DFT results

aqueous cleavage of the Si-F bond of Si(OSiH3)2(OH)-F (a cluster model of fluorinated SiO2) by water, extra explicit H2O: 3, medium: pure water, mechanism: associative; PBE0-D3(BJ)/SMD//B3LYP-D4 (remark: this method missed its lab check; the change with temperature is unreliable); log10 of the Eyring rate per bond in s⁻¹ (80 °C, in pure water): 1.9; log10 of the Eyring rate per bond in s⁻¹ (160 °C, in pure water): 2.2
gas-phase dissociative ionization e⁻ + SiH2(NHMe2) → SiH(NHMe2) + H⁺ + 2 e⁻; B2GP-PLYP-D3(BJ)//ωB97X-D3(BJ) (remark: not checked against measurements); thermochemical threshold energy at 0 K: 16.83 eV
rock-salt YP (space group Fm-3m), r2SCAN structure; LAK + Boltzmann transport with a constant relaxation time (remark: the same calculation in r2SCAN missed its lab check on Hall coefficients for a constant mean free path; its Fermi surface is small, so slight doping could change this greatly); ordinary weak-field Hall coefficient at 295 K (negative if electron-like): -57.6 ×10⁻¹⁰ m³/C
Cl:Si(001)-2×1, reaction BH3(g) + Cl* → BH2* + HCl(g) (exchange with a surface group; the two bonds swap partners) at a surface Ge atom next to Si, periodic cell with a 2.36 nm² cross section; r2SCAN+rVV10; length of the new B-Ge bond in the product: 2.04 Å
Al(CH3)F adsorbed on Mo(111); optB88-vdW//rev-vdW-DF2 (remark: the same calculation in rev-vdW-DF2 missed its lab check; some starts fell apart, so it may be short-lived); formation energy (against Al(s), CH4(g), HF(g) and H2(g)): -3.12 eV
isolated hafnium atom on a free-standing hexagonal BN monolayer with a single nitrogen vacancy; rev-vdW-DF2 on r2SCAN+rVV10 geometries (remark: not checked against measurements; a trap on the path costs more to leave; from below, a trap on the path costs more to leave; the highest hop lies on one face, not in the crossing; leaving the opening costs more); barrier to pass through the sheet from where it lands (from above): 1.94 eV; barrier to pass through the sheet from where it lands (from below): 1.95 eV
amorphous In-Zn oxide (In:Zn = 1:2), O atom (bonded to 3 In and 1 Zn; 2.72 Å from the defect) at an O vacancy holding one H (charge -1; as H on metal; the missing O was bonded to 4 In; nearest metals In at 1.9 Å, In at 2.2 Å, In at 2.3 Å, In at 2.7 Å and Zn at 2.9 Å); HSE06 on r2SCAN geometries (remark: such values missed their lab check; a learned potential made the glass; it may ionize in a larger cell; metals trap two of the electrons, and in HSE06 such forms are almost never as stable as charge +1; the sign means little, as η is near 1); quadrupole coupling C_Q of ¹⁷O: 3.06 MHz
amorphous SiO2 with 4.1 OH per nm², MoOCl4 adsorbed on a full inhibitor layer of ethanol (bound by EtOH + OH* → C2H5O* + H2O; 3.4 per nm²), less one molecule per cell,, 1.45 nm² cell; transition-state theory on HSE06-D3(BJ)//r2SCAN+rVV10 (remark: not checked against measurements; one patch of a glass that a learned potential made; the slab has a lower form; with estimated vibrations); Arrhenius activation energy of molecular desorption (400 °C): 1.06 eV; log10 of the rate constant of molecular desorption in s⁻¹ (250 °C): 8.0; log10 of the rate constant of molecular desorption in s⁻¹ (400 °C): 10.3; log10 of the rate constant of molecular desorption in s⁻¹ (550 °C): 11.7
an adlayer of Al(CH3) on Ru(10-15), 1.35 nm² cell; rev-vdW-DF2; work function (8.9 per nm²): 4.38 eV; mean Bader charge per adsorbate (8.9 per nm²): 1.07 e; work function (11.8 per nm²): 4.57 eV; mean Bader charge per adsorbate (11.8 per nm²): 1.08 e
amorphous InGaZnO_x (In/Ga/Zn molar ratio 3/1/2), Ga atom (bonded to 4 O; 3.58 Å from the defect) at an O vacancy (charge +2; the missing O was bonded to 1 In and 2 Zn; nearest metals Zn at 2.2 Å, In at 2.6 Å, Zn at 2.9 Å, Zn at 3.2 Å and In at 3.2 Å); r2SCAN (remark: not checked against measurements; a learned potential made the glass; without the cell's charged background, about 0.2 eV higher per unit of positive charge; with the core hole its sign may differ); initial-state Ga 1s binding-energy shift (relative to its element's mean in the defect-free film): 0.52 eV; initial-state Ga 1s binding-energy shift (relative to the same atom without the defect): 0.11 eV
Cu (space group Fm-3m), H trapped at a vacancy, H next to 5 Cu, including the vacancy's formation, H taken from H2 gas; r2SCAN (remark: not checked against measurements); solution energy (without zero-point energy): 1.31 eV; solution energy (with zero-point energy): 1.32 eV
the gas-phase dissociative ionization e⁻ + PtBr(CO) → Pt(CO) + Br⁺ + 2 e⁻; PBE0-D3(BJ)//ωB97X-D3(BJ) (remark: not checked against measurements); thermochemical threshold energy at 0 K: 14.48 eV
a-Al$_{2}$O$_{3}$ with a surface OH coverage of 7.2 per nm², reaction MoO2Br2 → MoO2Br* + Br* at a full inhibitor layer of bis(dimethylamino)dimethylsilane (bound by SiMe2(NMe2)2 + H* → SiC4H12N* + C2H7N; 1.8 per nm²), less one molecule per cell,, lateral cell area: 1.11 nm²; r2SCAN+rVV10 (remark: not checked against measurements; one patch of a glass that a learned potential made; the slab has a lower form); transition-state energy (relative to the separated reactants): -0.25 eV; activation barrier (from the adsorbed state): 1.31 eV; shift of the transition-state energy by the inhibitor (inhibited less uninhibited surface, each at its best site): 0.23 eV; reaction energy (from the separated reactants to the adsorbed products): -1.16 eV
diamond cubic Si (space group Fd-3m), interstitial Mn, charge +2, spin 5/2, about Td symmetry, nucleus: Si with 4 Si at 2.35 to 2.36 Å, 4.54 Å from the atom with the most spin, mean of 12 alike; HSE06 (remark: the isotropic part lacks core polarization); principal ²⁹Si hyperfine value (smallest in size): -0.80 MHz; principal ²⁹Si hyperfine value (middle in size): -0.84 MHz; principal ²⁹Si hyperfine value (largest in size): -1.53 MHz
a-InGaZnO$_{4}$, Ga atom (bonded to 4 O; 3.29 Å from the defect) at an O vacancy holding one H (charge -1; as H on metal; the missing O was bonded to 2 In, 1 Ga and 1 Zn; nearest metals In at 1.6 Å, In at 2.0 Å, Zn at 2.2 Å, Ga at 3.3 Å and Ga at 3.4 Å); HSE06 on r2SCAN geometries (remark: such values missed their lab check; a learned potential made the glass; metals trap two of the electrons, and in HSE06 such forms are almost never as stable as charge +1); quadrupole coupling C_Q of ⁷¹Ga: -12.1 MHz
AlMe3 adsorbed on GaN(10-10), with one NH2 on each top Ga and one H on each top N, 1.01 intact molecules per nm²; ωB97M-V//r2SCAN+rVV10 (remark: not checked against measurements); adsorption energy (against half a free Al2Me6 molecule): -1.08 eV